At the HISS level, a Si_3≡C• defect near the interface of SiO2 on the polar faces of 4H-SiC (0.8 Å into the 4H-SiC from interface 2, the C face, (000-1), of 4H-SiC against SiO2, total charge +1, reaction: among the atoms of C-H + H in a bond of the channel, a step that breaks C-H and Si-H and forms C-H and C-Si) (remark: one path at one site in one model; the same calculation in HSE06 missed its lab check) shows an energy of the initial state relative to the neutral dangling bond alone, H2 in the gas phase and a hole at the valence-band edge of 4H-SiC of -2.30 eV.